DFT results

Formula, Symmetry, System, Method, Remark, Result, lab value
CuHg₂BS₄, #82, -, r2SCAN+SOC, doubtful: it includes the strain energy of another functional's geometry, energy of formation -0.3 eV per atom, -
K₂AuCuSe₂, #12, -, DFT-PBEsol, -, hole mass (harmonic mean over directions) 0.350 m_e; shear modulus (Hill average) 6.77 GPa; Young's modulus (Hill average) 18.01 GPa; Poisson's ratio (Hill average) 0.330; longitudinal speed of sound in a polycrystal 2.440 km/s, -
Ga₂AlAsSb₂, #156, uniaxial strain ∥ [0001]: +2.25%, DFT-PBEsol, -, lowest optical phonon at the zone centre (negative if imaginary) 44.23 cm⁻¹, -
B1 GaN, -, +3% isotropic strain within the (110) plane, TM, -, "energy relative to the unstrained cell 23.38 meV/atom; mean in-plane stress, positive in tension 13.57 GPa", -
beta-Mg₂Si, -, "+2% biaxial strain in (111), no Poisson relaxation", DFT-HSE06, -, calculated band gap 0.5 eV, "unstrained Mg2Si (cubic, Fm-3m): band gap 0.77 eV"
epsilon-NiIn, P6/mmm, -, DFT-r2SCAN, -, volume 17 Å³ per atom, -
Rh4TiAl5, P4/mmm, -, DFT-PBEsol, -, lowest optical phonon at the zone centre (negative if imaginary) 77.71 cm⁻¹; resistivity from phonons at 300 K (in the basal plane) 15.08 μΩ cm; resistivity from phonons at 300 K (along c) 17.83 μΩ cm; electron-phonon coupling constant λ 0.193; electrons' mean free path at 300 K 17.32 nm, -
B₃PAsSb, #156, -, PET-MAD-S 1.6 (machine-learned potential), -, bulk modulus 135 GPa, -